Calculated properties

## 4H-CSi [P6₃mc, #186], germanium-beryllium pair (GeSi–BeSi), 4H polytype, charge -1, spin 1/2, on the hexagonal site of Si and the hexagonal site of Si, about C1 symmetry
DD-PBE0 on HSE06 geometries results
sum of Be atomic spin populations: 0.05 electrons
sum of C atomic spin populations: 0.90 electrons
sum of Ge atomic spin populations: 0.01 electrons
sum of Si atomic spin populations: 0.04 electrons